Simulation summary

| Crystal | System | Method | Remark | Lattice thermal conductivity (T = 300 K, boundary mean free path Λb = 20 nm) [W/mK] | Lattice thermal conductivity (T = 300 K, boundary mean free path Λb = 100 nm) [W/mK] | Lattice thermal conductivity (T = 300 K, boundary mean free path Λb = 1000 nm) [W/mK] |
|---|---|---|---|---|---|---|
| zinc-blende SiC | chlorine substituting for carbon, N_defect = 1e20 cm^-3, charge state +3, free-carrier scattering omitted | r2SCAN + T-matrix and Boltzmann transport | this method missed its lab check on dopants that give free carriers; the defect's scattering is probably a little low; may not be converged in the phonon mesh | 28.5 | 60.7 | 114 |